Computed values

| Compound | Space group | Case | Method | avg. transverse strain ε_T [%] |
|---|---|---|---|---|
| rutile-type CaBr2 | #136 | -1% uniaxial strain along [110] | PBEsol | 0.210 |
| GeSi6C6Sn | R3m | +1% uniaxial strain along [11-20] | PBE | -0.217 |
| SiO2 | #15 | -4.5% uniaxial strain along [010] | PBEsol | -1.217 |
| MnCoNi6 | #123 | -1.5% uniaxial strain along [001] | PBE | 0.564 |
| anatase TiO2 | I41/amd | -1.2% uniaxial strain along [001] | PBEsol | 0.349 |
| WC-type NbN | #187 | -1% uniaxial strain along [0001] | PBEsol | 0.183 |
| ferroelectric LiTaO3 | #161 | -1.5% uniaxial strain along [11-20] | PBE | 0.314 |
| rhombohedral AgBiSe2 | - | -1.5% uniaxial strain along [0001] | PBE | 0.493 |